formula & case & theory & remark & bond length O-H [Å] & bond length O-Si [Å] & bond length O-Hf (to the adsorbate) [Å] & hydrogen-bond length from H to its acceptor (donated to O) [Å] \\
\hline
α-cristobalite SiO$_{2}$(101) slab with single (Q3) silanols at a coverage of 4.9 nm⁻² & surface O atom (bonded to H and Si, and to Hf of the adsorbate; donating an H bond to O; level with the adsorbate-free surface's top heavy atom) beside the adsorbed product of the step O-HfCl3* + H → O-HfCl2* + HCl (earlier: HfCl4 binds at O-H and loses Cl as HCl), at a coverage of 0.61/nm² & r2SCAN+rVV10 & the product may have lower forms & 0.97 & 1.68 & 2.30 & 2.25 \\